Simulation summary

[a photovoltaic cell's simulation (drift-diffusion, with HSE06's gap and AMSET on r²SCAN's bands)] MgInAsTe in Pmn2_1, #31, light: sun, lifetime: 1, gap: HSE06, bands: semilocal: photovoltaic efficiency η in sunlight = 18.5 %, open-circuit voltage (VOC) in sunlight = 0.82 V, short-circuit photocurrent normalised to incident solar power = 284 mA/W, fill factor (FF) under sunlight = 79 %
[r2SCAN] MoB in P-6m2, #187: net spin moment = 0.00 μ_B/atom
[r²SCAN+U] CrTiO4 in I-4: net spin moment = 0.33 μ_B/atom
[r2SCAN] ZnBe3O4 in I-42m, #121: net spin moment = 0.00 μ_B/atom